| crystal | space group | functional | electronic density of states near the Fermi level (within about 0.4 eV) [states/eV per atom] |
|---|---|---|---|
| AgCuPS₄ | I4̄ | DFT-r2SCAN | 0.553 |